DFT results

Pd2Au2Sn (space group #74)
functional: r²SCAN
L* value: 79
CIELAB red-green coordinate a*: 1
CIE 1976 b* coordinate: 6
C* (CIELAB color): 6

Rb3YSc2Te6 (space group #12)
functional: r2SCAN+rVV10
number of 5p electrons per tellurium atom in filled states: 4.9
occupied Te 5p band center relative to the valence band maximum: -1.91 eV

Ho2Ni3B6 (space group #65)
functional: r²SCAN
number of 5d electrons per holmium atom in filled states: 2.1
DOS-weighted average of E − EF over occupied Ho 5d states: -3.84 eV
number of 3d electrons per nickel atom in filled states: 8.7
DOS-weighted average of E − EF over occupied Ni 3d states: -2.65 eV
number of 2p electrons per boron atom in filled states: 2.6
DOS-weighted average of E − EF over occupied B 2p states: -4.28 eV

Sc3Pd3Zn2 (space group #193)
functional: r²SCAN
imaginary part of the dielectric constant due to interband transitions at 3 eV: 10
imaginary part of the dielectric constant due to interband transitions at 5 eV: 7.9

CdGa4As4Se (space group #160)
functional: r²SCAN
number of 4d electrons per cadmium atom in filled states: 10
occupied Cd 4d band center relative to the valence band maximum: -8.53 eV
number of 4s electrons per gallium atom in filled states: 1.1
occupied Ga 4s band center relative to the valence band maximum: -6.93 eV
number of 4p electrons per gallium atom in filled states: 1.8
number of 4s electrons per arsenic atom in filled states: 1.5

Y3Pd (space group #62)
functional: r²SCAN
Y–Pd nearest-neighbor distance: 2.81 Å

Pd4CuIn3 (space group P4/mmm)
functional: r²SCAN
electric field gradient Vzz at Cu: 0.92 ×10²¹ V/m²
asymmetry parameter η of the Cu EFG tensor: 0.00
magnitude of the Cu quadrupole coupling constant: 4.89 MHz
highest nuclear quadrupole resonance frequency of copper: 2.45 MHz

LaMg3P3 (space group #194)
functional: r²SCAN
hole effective mass in the ab plane: 1.2 m0
hole effective mass along c: 3.0 m0